## AlCu2InO4 (P-3m1), (11-20) surface, 4.7 Å film
DFT-PBE results
mean distance to the nearest neighbour: 1.868 Å
distance between the film's outermost nuclei: 3.376 Å
shortest distance between two atoms: 1.787 Å

## zincblende CdS (F-43m), (110) slab, 18.8 Å thick film
DFT-PBE results
mean distance to the nearest neighbour: 2.531 Å
distance between the film's outermost nuclei: 17.04 Å
shortest distance between two atoms: 2.477 Å

## IrPd2 (Cmmm), (010) surface, 17.4 Å film
DFT-PBEsol results
mean distance to the nearest neighbour: 2.676 Å
distance between the film's outermost nuclei: 15.59 Å
shortest distance between two atoms: 2.642 Å

## ZrMo2N3 (P6322), (10-10) surface, 4.3 Å film
DFT (LDA) results
mean distance to the nearest neighbour: 2.052 Å
distance between the film's outermost nuclei: 2.975 Å
shortest distance between two atoms: 2.020 Å

## anatase-type ZrO2, (110) slab, 7.0 Å thick film
DFT (LDA) results
mean distance to the nearest neighbour: 1.969 Å
distance between the film's outermost nuclei: 5.766 Å
shortest distance between two atoms: 1.906 Å

## MnCo (P-6m2), (11-20) slab, 4.9 Å thick film
DFT-PBEsol results
remark: doubtful
mean distance to the nearest neighbour: 2.291 Å
distance between the film's outermost nuclei: 3.435 Å
shortest distance between two atoms: 2.273 Å

## TiZrSnS6, freestanding sheet
DFT-PBEsol results
mean distance to the nearest neighbour: 2.458 Å
height between the outermost atoms: 3.132 Å
lattice constant a: 3.551 Å
lattice constant b: 18.61 Å
mean distance from Sn to its 6 nearest neighbours: 2.563 Å
mean distance from Zr to its 6 nearest neighbours: 2.546 Å

## TiCd (P4/nmm), (100) slab, 7.2 Å thick film
DFT-PBEsol results
mean distance to the nearest neighbour: 2.748 Å
distance between the film's outermost nuclei: 5.884 Å
shortest distance between two atoms: 2.601 Å

## MoCrAl (I4mm), (110) slab, 6.6 Å thick film
DFT-PBE results
remark: doubtful
mean distance to the nearest neighbour: 2.502 Å
distance between the film's outermost nuclei: 4.695 Å
shortest distance between two atoms: 2.416 Å

## Ca2N (R-3m), (11-20) slab, 9.0 Å thick film
DFT-PBE results
mean distance to the nearest neighbour: 2.288 Å
distance between the film's outermost nuclei: 7.146 Å
shortest distance between two atoms: 2.203 Å

## NiAs-type NiBi (P6_3/mmc), (11-20) slab, 6.2 Å thick film
DFT-PBEsol results
mean distance to the nearest neighbour: 2.614 Å
distance between the film's outermost nuclei: 4.160 Å
shortest distance between two atoms: 2.580 Å

## WMo2 (Fmmm), (001) surface, 6.7 Å film
DFT-PBE results
mean distance to the nearest neighbour: 2.680 Å
distance between the film's outermost nuclei: 4.323 Å
shortest distance between two atoms: 2.680 Å

## chalcopyrite AgAlS2 (I-42d), (110) slab, 6.0 Å thick film
DFT-PBEsol results
mean distance to the nearest neighbour: 2.268 Å
distance between the film's outermost nuclei: 4.777 Å
shortest distance between two atoms: 2.163 Å

## GaVC2 (P3m1), (11-20) slab, 5.1 Å thick film
DFT-PBEsol results
mean distance to the nearest neighbour: 1.857 Å
distance between the film's outermost nuclei: 3.943 Å
shortest distance between two atoms: 1.528 Å

## KTiSe2 (R3m), (11-20) surface, 3.7 Å film
DFT-PBEsol results
mean distance to the nearest neighbour: 2.699 Å
distance between the film's outermost nuclei: 2.450 Å
shortest distance between two atoms: 2.464 Å

## NiCu2Al4 (R3m), (11-20) slab, 5.5 Å thick film
DFT-PBE results
mean distance to the nearest neighbour: 2.522 Å
distance between the film's outermost nuclei: 4.355 Å
shortest distance between two atoms: 2.328 Å

## RuRh (R-3m), (11-20) slab, 6.7 Å thick film
DFT-PBE results
mean distance to the nearest neighbour: 2.572 Å
distance between the film's outermost nuclei: 5.212 Å
shortest distance between two atoms: 2.517 Å

## CaCd2As2 (P-3m1), (11-20) surface, 8.9 Å film
DFT-PBE results
mean distance to the nearest neighbour: 2.770 Å
distance between the film's outermost nuclei: 7.009 Å
shortest distance between two atoms: 2.710 Å

## Hf2TiSe6 (C2/m), freestanding sheet, layer count 2
r2SCAN+D3(BJ) results
mean distance to the nearest neighbour: 2.606 Å
height between the outermost atoms: 9.349 Å
mean spacing of the layers: 6.173 Å

## ordered Si0.5Sn0.5 (P6_3/mmc), (11-20) slab, 5.7 Å thick film
DFT-PBEsol results
mean distance to the nearest neighbour: 2.727 Å
distance between the film's outermost nuclei: 3.584 Å
shortest distance between two atoms: 2.700 Å

## gamma-GaSe (R3m), freestanding sheet, layer count 4
PBE+D3(BJ) results
mean distance to the nearest neighbour: 2.467 Å
height between the outermost atoms: 28.65 Å
mean spacing of the layers: 7.940 Å

## Fe3Co (Cmmm), (010) surface, 5.9 Å film
DFT-PBEsol results
mean distance to the nearest neighbour: 2.398 Å
distance between the film's outermost nuclei: 3.995 Å
shortest distance between two atoms: 2.349 Å

## berndtite (SnS2) (P-3m1), freestanding sheet, layer count 2
PBE+D3(BJ) results
mean distance to the nearest neighbour: 2.580 Å
height between the outermost atoms: 8.795 Å
mean spacing of the layers: 5.832 Å

## PbGe (F-43m), (110) slab, 4.6 Å thick film
DFT-PBE results
mean distance to the nearest neighbour: 2.764 Å
distance between the film's outermost nuclei: 2.941 Å
shortest distance between two atoms: 2.764 Å